First-principles data

crystal & theory & remark & calculated Tauc-plot optical bandgap [eV] \\
\hline
Sb–Se–S glass (58 at.% Sb, 27 at.% Se and 15 at.% S) & r2SCAN with HSE06's shift & a learned potential made the glass; this method failed a lab check: Tauc gap, between like materials & 0.633 \\